Computed values

Calculations on cubic AgLi₇O₄ (space group P4̄3m, no. 215) with GGA-PBEsol (remark: doubtful: the cell and its end members may not have kept one structure) yield an energy of mixing from Li2O and Ag2O in the Fm-3m structure of 70.47 meV/atom.